Simulation summary

When monoclinic NiPd₃Si₄ in #11 is calculated with r2SCAN meta-GGA, the shear modulus is 70 GPa and the Young's modulus (Y) is 185 GPa.